MnNb$_{5}$ (Cmmm, orthorhombic) was studied in r2SCAN, where its V/N equals 16.8 Å³ per atom.
MoCs$_{2}$F$_{5}$ (P4/mmm, tetragonal) was studied in PET-OMat-S (machine-learned potential) (remark: not the ground state), where its V/N equals 24.6 Å³ per atom.
Within PET-OMAD-S (machine-learned potential), Na2ClBr (R-3m) is found to have a V/N of 24.1 Å³ per atom.
Ti2VSi3 (Amm2) (at 12 GPa) was studied in PET-OMat-S (machine-learned potential), where its V/N equals 13.1 Å³ per atom.